With PET-OMat-S (machine-learned potential), we obtain for tetragonal Zr-Ti-Zn compound ZrTiZn [I4mm, no. 107] an elastic constant C44 of 76.97 GPa, a Poisson's ratio (Hill average) of 0.296, a longitudinal speed of sound in a polycrystal of 5.074 km/s, a transverse speed of sound in a polycrystal of 2.730 km/s and an elastic Debye temperature of 343.6 K.

With PET-OMAD-S (machine-learned potential), we obtain for In2Al3Sb5 [I-4m2] an elastic constant C44 of 31.48 GPa, a Poisson's ratio (Hill average) of 0.274, a Vickers hardness (empirical estimate) of 3.652 GPa, a longitudinal speed of sound in a polycrystal of 3.981 km/s, a transverse speed of sound in a polycrystal of 2.222 km/s and an elastic Debye temperature of 234.1 K.